First-principles data

DD-PBE0 gives F_O in amorphous In-Ga oxide (In:Ga = 1:2) (at an O site originally bonded to Ga at 1.81 Å, Ga at 1.86 Å, In at 2.06 Å) (remark: a learned potential made the glass; not checked against measurements; one site in one model) a Fermi level, counted upwards from the conduction band minimum, at which the ion takes two electrons and parts into a neutral O vacancy and a distant ion (charge +1) of -0.09 eV.

HSE06 predicts that the (Vac_O–Mg_Al) defect complex in theta-alumina (charge 0, spin 1/2, on the O site with 3 Al at a mean 1.83 Å and the Al site with 6 O at a mean 1.93 Å, about C1 symmetry, nucleus: O with 3 Al at 1.80 to 1.95 Å and 1 Mg at 2.10 Å, 4.24 Å from the atom with the most spin) (remark: this charge is never the stable one) has a p contribution to the site's PAW-sphere spin magnetisation of 0.010 electrons.

HSE06 on r²SCAN geometries gives an In atom (neighbours O at 2.06, 2.07, 2.20 and 2.24 Å; nearest metal In at 2.98 Å; 1.99 Å from the defect) at an O vacancy holding one H (charge 0; as H on metal; the missing O was bonded to 4 In; nearest metals In at 1.9 Å, In at 2.0 Å, In at 2.5 Å, In at 2.9 Å and In at 4.1 Å) in amorphous phase of In-Ga-Zn-O with 10:1:1 cation stoichiometry (remark: a learned potential made the glass; it may ionize in a larger cell; this form is never the stable one in HSE06) a s contribution to the local spin moment in the PAW sphere of 0.062 electrons, a p spin population ρp inside the atom's PAW sphere of 0.043 electrons and a d-projected spin population within the atomic PAW sphere of 0.009 electrons.

CCSD(T)//PBE0-D3(BJ) predicts that the gas-phase reaction NiI2 + SiH4 → NiHI + SiH3I (remark: not checked against measurements; the program warned about an electronic state; a large T1 diagnostic) has an enthalpy of reaction at 298 K of 96.5 kJ/mol.

r2SCAN gives off-center substitutional B at the V site in VSi2 (vanadium disilicide) (No. 180) (remark: not checked against measurements; only metastable, as the same atoms are lower as a pair) an E_f − E_f,min for B sites, Si-rich limit bounded by zero native defect formation energy of 0.96 eV.

r²SCAN (VASP) predicts that Cu interstitial at the (111) intrinsic stacking fault in AlSb (aluminum antimonide) (No. 216) (charge +1, relative to its lowest site in the bulk on the polar fault's lower-energy side) (remark: not checked against measurements; uncertain by about 0.005 eV from the potential step across the fault) has a site energy at 5.4 Å from the fault center toward the anion face, next to 3 Sb and 3 Al of -0.007 eV and a site energy at 12.1 Å from the fault center toward the anion face, next to 4 Sb of 0.180 eV.

r²SCAN+rVV10 predicts that the removal of one surface atom as SiH3(g) on initially bare Si0.5Ge0.5(100), with buckled dimers (p(2×2)), after adsorbing 13.1 H per nm² (1.23 nm² cell) (remark: not checked against measurements; a rebuilt layer, which a real surface needn't reach; an upper bound; one random arrangement of the alloy) has an E_rem, lowest value among the sites found, any ligands sourced from the surface of 2.81 eV.

one-shot HSE06 on r²SCAN+rVV10 orbitals and geometries gives a t-HfO2 (112) slab in vacuum (P42/nmc, 10 cation layers) (indexed on a 3.6 × 3.6 × 5.2 Å cell, bare) (remark: not checked against measurements; it may have no barrier to the lower form; only metastable; the k-mesh can miss a band edge) an electron affinity from the bulk CBM, averaged over both surfaces of 1.69 eV.

HSE06 on r²SCAN geometries predicts that cleavage along the (111) plane of AlP (aluminum phosphide) (No. 216) (cut between atomic planes 2.37 Å apart, with Al outermost on one side and P on the other) (remark: not checked against measurements; may depend on the slab's thickness) has a work of cleavage into two relaxed (1×1) surfaces of 3.73 J/m².

transition-state theory on HSE06-D3(BJ)//r²SCAN+rVV10 gives the etch step (*O)SiF3 + HF(g) + MeOH(g) → *OH + CH3OH(g) + SiF4(g) (HF breaking the last Si-O back bond, with MeOH as the proton's relay; once the site has reacted with 2 HF) on hydroxylated (101) face of α-cristobalite (SiO2) bearing 4.9 Q³ silanols per nm² (1.63 nm² cell) (remark: r2SCAN+rVV10 missed its lab check on barriers; the products lie above the transition state; the saddle may be that of another motion) a log₁₀[k(25 °C)/s⁻¹] for reaction from the adsorbed complex of 0.6, a log₁₀[k(250 °C)/s⁻¹] for reaction from the adsorbed complex of 5.3 and a log₁₀[k(600 °C)/s⁻¹] for reaction from the adsorbed complex of 7.7.

ωB97X-D3(BJ) gives the gas-phase ligand exchange Pt(CH3)3Cp + AlCl3 → Pt(CH3)3Cl + AlCpCl2 a length of the first reactant's platinum–carbon bond undergoing reaction of 2.32 Å, a Mayer bond order of the reacting Pt-C bond in the first reactant of 1.37, a Pt partial charge in the first reactant (Hirshfeld scheme) of 0.49 e, a r(Al-Cl) for the reacting bond of reactant 2 of 2.07 Å, a MBO(Al–Cl) for the reacting bond in the second reactant of 1.27 and a Hirshfeld charge of the aluminum atom in the second reactant of 0.54 e.

DD-PBE0 on HSE06 geometries gives the (Vac_As–C_As) defect complex in zincblende gallium arsenide (No. 216) (charge +1, spin 1/2, about Cs symmetry, nucleus: Ga with 3 As at 2.44 to 2.45 Å, with the most spin) (remark: this charge is never the stable one) a net spin within the atom's Voronoi cell of 0.340 electrons.

LC-ωPBE-D3(BJ)/SMD//B3LYP-D4 gives aqueous H2O2/HCl oxidation of the edge SiHF-Si bond on an H-terminated Si10 cage representing Si(100) (3 further explicit waters, etchant at 1 mol/L, its parts already together, one-step oxidation) (remark: this method missed its lab check) a ΔG‡(25 °C, largest rise from reactants or any earlier minimum) of 102.1 kJ/mol and a log10 of the per-bond transition state theory rate in s⁻¹ at 25 °C with 1 M preformed etchant complex of -5.1.

HISS predicts that the point defect Sb_Hf in zircon-type hafnium silicate (net spin 0 μB at charge -3 and 1 μB at charge -4) (remark: one charge is never the lowest (negative U); such values missed their lab check) has a spectral width of the emission at T = 0 K (h⁺ capture, initial q = -4) of 0.59 eV.

r²SCAN with a full core hole gives an O atom (neighbours Zn at 1.93 Å (which has 4 O), Zn at 2.04 Å (4 O), In at 2.21 Å (5 O), In at 2.47 Å (6 O); 2.46 Å from the defect) at an O vacancy (charge 0; the missing O was bonded to 2 In and 2 Zn; nearest metals Zn at 1.7 Å, In at 1.8 Å, In at 2.1 Å, Zn at 2.3 Å and Zn at 3.0 Å) in amorphous indium zinc oxide with an atomic In:Zn ratio of 1:1 (1 eV broadening, energy scale calibrated to ZnO's measured peak) (remark: such values missed their lab check; a learned potential made the glass) a leading-edge position of the O K-edge XAS at σ_abs = 0.25 Mb of 531.59 eV, a centroid energy of the O K-edge absorption spectrum between 528 and 548 eV of 537.97 eV, a position of the 1st of 2 absorption peaks at the O K edge of 533.0 eV and an energy of the 2nd of 2 maxima in the oxygen K-edge X-ray absorption spectrum of 538.0 eV.

G0W0@ωB97X-D3(BJ)//ωB97X-D3(BJ) gives gaseous SeCl(OtBu) (name: (tert-butoxo)chloroselenium) (remark: not checked against measurements) an ionisation energy of occupied level 14, counted from the highest, degenerate levels grouped of 21.4 eV, an ionisation energy of occupied level 15, counted from the highest, degenerate levels grouped of 22.8 eV, an ionisation energy of occupied level 16, counted from the highest, degenerate levels grouped of 25.3 eV, an ionisation energy of occupied level 17, counted from the highest, degenerate levels grouped of 25.8 eV and an ionisation energy of occupied level 18, counted from the highest, degenerate levels grouped of 31.5 eV.

RPBE on r²SCAN+rVV10 geometries predicts that Zr adatom on a free-standing 1T-SnS2 monolayer with a nearest-neighbour S divacancy across the layer, one vacancy in the top and one in the bottom face (remark: the same calculation in r2SCAN+rVV10 missed its lab check) has a transition-state energy for penetration relative to the free atom of -5.53 eV and an energy change from an adatom on the pristine sheet to the transition state for crossing the sheet of 0.44 eV.

r2SCAN predicts that an In atom (bonded to 5 O; 2.26 Å from the defect) at an O vacancy holding one H (charge +1; as H on metal; the missing O was bonded to 4 In; nearest metals In at 2.1 Å, In at 2.2 Å, In at 2.3 Å, In at 2.8 Å and In at 3.8 Å) in amorphous phase of In-Ga-Zn-O with 4:1:1 cation stoichiometry (remark: such values missed their lab check, which had only other elements; a learned potential made the glass) has a ¹¹⁵In NQCC (C_Q) of 253 MHz and a quadrupolar asymmetry of 0.47.

r2SCAN gives F bound to the N vacancy in Ta4N3 (No. 139) (the lowest of the inequivalent N sites, F next to 5 Ta and 4 N) (remark: not checked against measurements; includes the vacancy's move to another kind of site) a binding energy Eb between the vacancy and the F interstitial (zero-point vibrations omitted, positive if binding is favourable) of 1.11 eV and a ZPE-corrected binding energy of interstitial fluorine to the vacancy (positive for attraction) of 1.10 eV.

PBEsol on HSE06 geometries predicts that Hf on Y's site next to N on O's site in cubic Y2O3 (Ia-3) (charge +1, spin 1/2, on the Y site with 6 O at a mean 2.28 Å, about C1 symmetry, nucleus: Y with 5 O at 2.21 to 2.31 Å and 1 N at 2.50 Å, 2.5 Å from the atom with the most spin) has a net spin within the atom's Voronoi cell of 0.028 electrons.

LDA predicts that a BaTiO3-based perovskite alloy with 2 Sr on the Ba sublattice and 2 Hf on the Ti sublattice per 8 formula units (one quasi-random cell, stress-free, space group Cm) (remark: not checked against measurements) has a theoretical band gap of 2.33 eV.

r²SCAN+rVV10 gives the (111) surface of brookite (Pbca) TiO2 (long axis a, with water at a chemical potential of -1.0 eV from a free molecule's energy at 0 K, lowest termination found) (remark: not checked against measurements) a H2O coverage of 5.4 H2O per nm².

HSE06 on r²SCAN geometries predicts that an In atom (neighbours O at 2.07, 2.10, 2.11, 2.11 and 2.26 Å; nearest metal Ga at 2.91 Å; 2.33 Å from the defect) at an O vacancy (charge +2; the missing O was bonded to 4 In; nearest metals In at 2.3 Å, In at 2.5 Å, In at 2.6 Å, In at 2.9 Å and In at 3.2 Å) in amorphous In-Ga-Zn oxide (In:Ga:Zn = 3:2:1) (remark: such values missed their lab check, which had only other elements; a learned potential made the glass) has a ¹¹⁵In NQCC (C_Q) of 228 MHz and a quadrupolar asymmetry of 0.76.

r²SCAN+rVV10//rev-vdW-DF2 gives the reaction Cu(hfac)(cod)(g) + 2 Al(C2H5)3(g) → CuAl(s) + Al(C2H5)2(hfac)(g) + cod(g) + 2 C2H4(g) + 2 C2H6(g) (cod: 1,5-cyclooctadiene, hfac: hexafluoroacetylacetonate) (remark: this method missed its lab check, putting depositions too far uphill) an electronic energy of reaction of -2.19 eV, a ΔG at 200 °C with each gas at 1 bar of -4.01 eV, a ΔG at 300 °C with each gas at 1 bar of -4.37 eV and a ΔG at 400 °C with each gas at 1 bar of -4.72 eV.

r²SCAN+rVV10 gives t-ZrO2 (P42/nmc) doped with N and H at 1.56% and 1.56% of the anion positions, respectively (stress-free, Zr32O62NH cell) (remark: not checked against measurements) a pseudocubic lattice parameter, shortest axis of 5.081 Å, a second-longest pseudocubic lattice parameter of 5.083 Å and a longest pseudocubic axis of 5.197 Å.

r2SCAN predicts that the point defect Re_Si in IrSi (iridium monosilicide) (No. 62) (remark: not checked against measurements) has a heat of solution of rhenium (references: bulk Re and bulk Si) of 3.15 eV.

HSE06 predicts that oxygen-vacancy–sulfur complex near the interface of an amorphous SiO2 film on amorphous InGaZnO4 (6.4 Å into the amorphous InGaZnO4 from interface 1) (remark: one site in one model) has an integrated spin density in charge state 0 of 0.00 Bohr magnetons, a nearest-neighbor distance of the S atom, to Ga, charge state 0 of 2.286 Å and an IAO partial charge on S (charge state 0) of -0.47 e.

HSE06 predicts that an As dangling bond (backed by two Ga and one Al) with added NH2 near the interface of Al2O3 on As-terminated GaAs(001) (1.0 Å into the GaAs from interface 2, the lower As-terminated (001) face of GaAs against Al2O3) (remark: one site in one model; the passivant also bonds to other atoms) has an integrated spin density in charge state +2 of 0.00 Bohr magnetons.

collision-limit rate theory on PW6B95-D3(BJ)//ωB97X-D3(BJ) gives the protolytic elimination of HCl from WH3Cl2 + H2 to form WH4Cl in the gas phase (remark: the same calculation in ωB97M-V missed its lab check on rates; no saddle was found, and the real rate may be far lower; a second search found a slower path, over a saddle; strong spin-orbit coupling is left out) a decadic logarithm of an upper limit on the reaction rate constant in cm³ per molecule per second at 100 °C in the high-pressure limit of -28.3, a decadic logarithm of an upper limit on the reaction rate constant in cm³ per molecule per second at 200 °C in the high-pressure limit of -23.9, a decadic logarithm of an upper limit on the reaction rate constant in cm³ per molecule per second at 300 °C in the high-pressure limit of -21.1 and a decadic logarithm of an upper limit on the reaction rate constant in cm³ per molecule per second at 400 °C in the high-pressure limit of -19.1.

RPBE on r²SCAN geometries predicts that Y migration by the vacancy mechanism in ZrSi2 (Cmcm) (on Zr's site, paired with a vacancy of Zr, axes c < a < b) (remark: not checked against measurements) has an Eb(solute–vacancy), with Eb > 0 for attraction of -0.02 eV.

HSE06 ΔSCF on r²SCAN geometries predicts that Ca on Zr's site next to Nb on Zr's site in monoclinic ZrO2 (P21/c) (charge -1, atom: O with 1 Nb at 1.85 Å, 1 Zr at 2.19 Å and 1 Ca at 2.28 Å, 1.9 Å from the defect) (remark: such values missed their lab check) has an O 1s XPS chemical shift vs. the equivalent site in the defect-free crystal of -0.06 eV and an O 1s core-level shift with respect to the site-averaged pristine bulk value of -0.31 eV.

r²SCAN on HSE06 geometries gives the point defect Au_Al in wurtzite aluminum nitride (charge +1, spin 3/2, about C3v symmetry, nucleus: Al with 4 N at 1.87 to 1.91 Å, 3.15 Å from the atom with the most spin, mean of 3 alike) (remark: the isotropic part lacks core polarization) an isotropic ²⁷Al HFCC of -3.20 MHz and a ²⁷Al dipolar hyperfine coupling b (A∥ = a_iso + 2b) of 0.47 MHz.